Calculated properties

Crystal	Symmetry	Theory	Result
LiCaGaF6	P-31c	r2SCAN	mean electron effective mass 0.63 m_e
elpasolite Cs₂KInF₆	-	r2SCAN	electrons per atom (filled shells, Cs 5p) 5.9; band centre from the valence band top (filled shells, Cs 5p) -4.45 eV; electrons per atom (filled shells, K 3p) 6.0; band centre from the valence band top (filled shells, K 3p) -8.99 eV; electrons per atom (filled shells, In 5s) 0.4; band centre from the valence band top (filled shells, In 5s) -3.32 eV